Simulation summary

a-Si2N2O surface with 1.7 NH2 nm⁻², 3.4 OH nm⁻² and 3.4 NH nm⁻², reaction O-H* + SiH3Me → O-SiH2Me* + H2 (SiH3Me = methylsilane), supercell area of 1.18 nm² by r²SCAN+rVV10 (remark: one patch of a glass that a learned potential made; the slab has a lower form) -> H-H distance at the transition state (a bond that the reaction forms) 1.31 Å, Si-O distance at the transition state (a bond that the reaction forms) 1.80 Å, O-H distance at the transition state (a bond that the reaction breaks) 1.06 Å, Si-H distance at the transition state (a bond that the reaction breaks) 1.86 Å, lower bound on the transition state's imaginary frequency 772 cm-1, zero-point correction to the transition-state energy (relative to the separated reactants) -0.06 eV